Simulation summary

- transition state of the gas-phase ligand exchange MoHCp(CO)3 + SiH3N(CH3)2 → Mo(N(CH3)2)Cp(CO)3 + SiH4, on the singlet potential energy surface: ωB97X-D3(BJ) r_Mo–H (breaking bond) 2.17 Å, MBO(Mo–H) for the breaking bond 0.35, r_Si–N (breaking bond) 1.91 Å, MBO(Si–N) for the breaking bond 0.64, forming Mo–N bond length 2.24 Å, Mayer bond order of the incipient Mo···N bond 0.50